r²SCAN predicts that a (110) surface slab of indium phosphide InP (about 8 Å thick, with Sb for the outermost P) has an electron affinity χ of 3.7 eV.